Calculated properties

LiBiNF (space group P3m1, #156) by rev-vdW-DF2 → reciprocal of the direction-averaged inverse hole effective mass 1.861 m₀